Calculated properties

Formula  Symmetry  Theory  Formation energy [eV/atom]
AcRuSi3  I4mm, tetragonal  DFT (r2SCAN)  -0.64